Simulation summary

Calculations on Ga3AsSb2 (P3m1, trigonal) with r²SCAN yield a lattice constant a of 4.233 Å, a lattice constant c of 10.37 Å, a density of 5.445 g/cm³, a mean distance to the nearest neighbour of 2.553 Å, a shortest distance from As to its first shell of neighbours of 2.458 Å and a longest distance from As to its first shell of neighbours of 2.555 Å.

Calculations on W4Se5Te3 (P3m1, trigonal) with BEEF-vdW yield an energy of formation of -0.29 eV per atom.

Calculations on Nb8Ag (I4/mmm, tetragonal) with r²SCAN yield a volume of 18.0 Å³ per atom.

Calculations on PtRuNi2Si2 (P4mm, tetragonal) with PET-OMat-S (machine-learned potential) yield a volume of 12.6 Å³ per atom.

Calculations on MgCu2GeSe4 (I-42m, tetragonal) with PET-OMat-S (machine-learned potential) yield an elastic constant C44 of 31.95 GPa, a Poisson's ratio (Hill average) of 0.317, a longitudinal speed of sound in a polycrystal of 4.249 km/s, a transverse speed of sound in a polycrystal of 2.199 km/s and an elastic Debye temperature of 256.7 K.

With HSE, we obtain for TaIrCoAl (R3m, rhombohedral) (-3% biaxial strain parallel to (110)) a calculated band gap of 0.94 eV.

With vdW-DF-C09, we obtain for Al4Te2SeS (R3m, rhombohedral) a volume of 26.9 Å³ per atom.

With LDA, we obtain for BaMgS2 (Cmcm, orthorhombic) an energy of formation of -1.97 eV per atom.

With HSE, we obtain for AgPt2Cu (Pmmm, orthorhombic) an energy of formation of -0.04 eV per atom.

Calculations on Sr2SCl2 (R-3m) with r2SCAN+D4 yield an energy of formation of -2.68 eV per atom.

With GGA-PBEsol, we obtain for CdAu2GeS2Se2 (C2) a volume of 24.0 Å³ per atom.

Calculations on Ti2WRu (Fm-3m, cubic) with PET-OMat-S (machine-learned potential) yield a volume of 15.3 Å³ per atom.